Calculated properties

* α-cristobalite SiO2(101) with a surface chlorine density of 4.9 nm⁻², etch step (*O)3SiCl + HF(g) + HF(g) → (*O)3SiF + HCl(g) + HF(g) (HF replacing Cl, with a second HF as the proton's relay), 1.63 nm² cell: r2SCAN+rVV10 Si-F distance at the transition state (a bond that the reaction forms) 1.85 Å, F-H distance at the transition state (a bond that the reaction forms) 1.20 Å, Cl-H distance at the transition state (a bond that the reaction forms) 1.70 Å, F-H distance at the transition state (a bond that the reaction breaks, shorter of two) 1.05 Å, F-H distance at the transition state (a bond that the reaction breaks, longer of two) 1.10 Å, scissile Si–Cl bond length in the transition structure 2.29 Å
* clean Cu(111) surface, one impact of a neutral 5 eV H atom, incident along the normal, aimed at a point 0.1 Å from the highest Cu atom, on a line that passes 0.10 Å from Cu at the top and 1.36 Å from Cu 2.1 Å below the top, slab at 0 K, at the moment of the greatest force on the projectile: r2SCAN molecular dynamics (remark: the total energy wasn't well conserved; one trajectory, not a mean; leaves out the loss to the electrons, which may be larger) kinetic energy of the projectile 0.23 eV
* reaction Ru(C6H6)(tmm)(g) + 2 N2H4(g) → Ru(s) + C6H6(g) + 4 HCN(g) + 5 H2(g), tmm: trimethylenemethane: RPBE//rev-vdW-DF2 (remark: this method missed its lab check, putting depositions too far uphill) ZPE-uncorrected reaction energy (electronic energies only) 2.38 eV, reaction free energy ΔG(T = 200 °C, p_i = 1 bar for each gas) -3.61 eV, reaction free energy ΔG(T = 300 °C, p_i = 1 bar for each gas) -4.58 eV, reaction free energy ΔG(T = 400 °C, p_i = 1 bar for each gas) -5.57 eV
* clean Co(0001) surface, reaction Hf(NMe2)4 → Hf(NMe2)3* + NMe2* (Hf(NMe2)4 = tetrakis(dimethylamido)hafnium) at a full inhibitor layer of ethanol (bound by EtOH → C2H5O* + ½ H2; 5.4 per nm²), less one molecule per cell,, 1.47 nm² cell, gas at 10 Pa: transition-state theory on rev-vdW-DF2//r2SCAN+rVV10 (remark: not checked against measurements; an unconfirmed saddle; the product can fall back, so it assumes a further step that takes 1 s; the reference layer relaxed to a lower form; with estimated vibrations) log₁₀ of the net reaction rate per surface site (s⁻¹) at 150 °C, side reactions ignored -36.4, log₁₀ of the net reaction rate per surface site (s⁻¹) at 250 °C, side reactions ignored -33.0, log₁₀ of the net reaction rate per surface site (s⁻¹) at 350 °C, side reactions ignored -30.6
* pair of neutral N and Ar atoms in vacuum, lowest electronic state found, classical scattering by the repulsive part of the potential, by centre-of-mass energy: scalar-relativistic MP2 (remark: not checked against measurements) elastic momentum-transfer cross section Q_m at 100 eV 2.06 Å², elastic momentum-transfer cross section Q_m at 300 eV 1.18 Å², elastic momentum-transfer cross section Q_m at 1000 eV 0.484 Å², elastic momentum-transfer cross section Q_m at 3000 eV 0.189 Å²
* non-crystalline InGaZnO4, Ga atom (bonded to 4 O; 3.28 Å from the defect) at an O vacancy holding one H (charge -1; as H on metal; the missing O was bonded to 3 In and 1 Ga; nearest metals Ga at 1.5 Å, Zn at 1.9 Å, Ga at 2.2 Å, Zn at 3.2 Å and Ga at 3.3 Å): r²SCAN (remark: such values missed their lab check; a learned potential made the glass; metals trap two of the electrons, and in HSE06 such forms are almost never as stable as charge +1) ⁷¹Ga quadrupole coupling constant (C_Q) 11.6 MHz, electric field gradient asymmetry parameter 0.45
* Zr adatom on Al-terminated D023 Al3Zr(103), ideal cut, lowest-energy termination: PBEsol (remark: not checked against measurements; its lowest form is Zr on Al's site plus Al adatom; a lower form of the defect may exist; uses lower magnetic states in which it wasn't relaxed; this ideal face wouldn't be stable in equilibrium) effective formation energy with chemical potentials set by the stoichiometric bulk crystal at 300 °C 1.03 eV
* gas-phase reaction ScCl3(SMe2) → ScCl3 + Me2S: a collision-limit estimate on PBE0-D3(BJ) (remark: not checked against measurements) upper bound on log10(k∞/s⁻¹) at 200 °C 3.3, upper bound on log10(k∞/s⁻¹) at 300 °C 5.8, upper bound on log10(k∞/s⁻¹) at 400 °C 7.6
* electron-attachment-induced fragmentation of vapor-phase WHF3 into WF3⁻ and neutral H: CCSD(T)//ωB97X-D3(BJ) (remark: not checked against measurements) 0 K thermochemical threshold energy 1.52 eV
* cubic C1 Ta1 in No. 225, migration of the F interstitial, at rest F takes a site of C and pushes that atom out: PBEsol on rescaled r2SCAN geometries (remark: not checked against measurements) classical energy barrier to three-dimensional migration (no ZPE) 1.30 eV, activation energy for three-dimensional migration including r2SCAN zero-point energy 1.31 eV
* L12 LuPt3 in Pm-3m, r2SCAN structure: HSE06 ρ₀λ product (constant mean free path approximation) 11.1 ×10⁻¹⁶ Ω m²
* O-terminated TiN(111) with 1 ML O on the sites of the next N layer and H on 1/3 of the O atoms, dicarbonyl(cyclopentadienyl)(ethyl)ruthenium adsorbed, 0.93 nm² cell: transition-state theory on r2SCAN+rVV10 (remark: not checked against measurements) Arrhenius activation energy E_a,des for desorption of the intact molecule, T = 250 °C 0.85 eV, log10 of the desorption prefactor of the molecularly adsorbed species in s⁻¹ at 250 °C 18.2, 150 °C rate constant for desorption as the intact molecule, as log10(k/s⁻¹) 8.1, 250 °C rate constant for desorption as the intact molecule, as log10(k/s⁻¹) 10.1, 350 °C rate constant for desorption as the intact molecule, as log10(k/s⁻¹) 11.4, 450 °C rate constant for desorption as the intact molecule, as log10(k/s⁻¹) 12.3
* electron attachment to an isolated Sb(NH2)2 molecule with dissociation into neutral Sb(NH2) and the NH2⁻ anion: B2GP-PLYP-D3(BJ)//ωB97X-D3(BJ) (remark: not checked against measurements; a ground state's spin is unsure) 0 K thermochemical threshold energy 1.93 eV
* a-GaZnO (Ga:Zn = 1:1), O atom (bonded to 2 Ga and 1 Zn; 3.29 Å from the defect) at an O vacancy holding one H (charge -1; as H on metal; the missing O was bonded to 1 Ga and 3 Zn; nearest metals Ga at 1.5 Å, Zn at 1.7 Å, Zn at 1.8 Å, Zn at 2.0 Å and Ga at 3.3 Å): r²SCAN (remark: such values missed their lab check; a learned potential made the glass; metals trap two of the electrons, and in HSE06 such forms are almost never as stable as charge +1) C_Q (e²qQ/h) of ¹⁷O 5.41 MHz, electric field gradient asymmetry parameter 0.57
* pair of neutral Zn and Ga atoms in vacuum, lowest electronic state found, relative to the separate atoms: scalar-relativistic CCSD(T) (remark: not checked against measurements) interaction energy ΔE_int at 0.7 Å 470.3 eV, interaction energy ΔE_int at 0.8 Å 282.5 eV, interaction energy ΔE_int at 1 Å 101.5 eV, interaction energy ΔE_int at 1.1 Å 62.01 eV, interaction energy ΔE_int at 1.2 Å 39.04 eV, interaction energy ΔE_int at 1.3 Å 25.22 eV
* aqueous [Cu(NO3)2(H2O)2]⁻, tetrahedral, singlet, ligand bound by 2 O; ligand, in any protonation state: nitrate: ωB97M-V/SMD//B3LYP-D4 with no outer waters Cu charge in Knizia's intrinsic atomic orbital scheme 0.75 e, average IAO charge per NO3 ligand -0.87 e, average IAO charge per water ligand 0.00 e, maximum hydrogen IAO charge 0.422 e